DFT results

Q: What does HSE give for perovskite PrGaO3 (remark: 4f levels left out)?
A: The calculated least direct gap is 5.55 eV and the calculated band gap with spin-orbit coupling is 5.49 eV.

Task: estimate the r²SCAN result for the K2SnO3(011) surface [Pnma].
Answer: surface energy 0.44 J/m²

Task: estimate the r²SCAN result for Y3Tl [Pm-3m].
Answer: energy of formation -0.25 eV per atom

Task: estimate the r²SCAN result for a neutral missing indium atom (VIn) in BiInO3 [Pna21].
Answer: change of the net moment by a vacancy 1 μB

Task: estimate the r2SCAN+rVV10 result for HoAsSe [Pnma].
Answer: volume 21.8 Å³ per atom

Task: estimate the r²SCAN result for hexagonal Ti5Si3 (no spin).
Answer: calculated band gap 0.00 eV
Measurements on Ti5Si3 (P63/mcm) find a band gap of 0 eV (metallic, no gap).

Task: estimate the r2SCAN+rVV10 result for La3BiO [Pm-3m].
Answer: volume 25.7 Å³ per atom

Task: estimate the r2SCAN+rVV10 result for Au3InSb2 [Cmcm].
Answer: net moment 0.00 μB per atom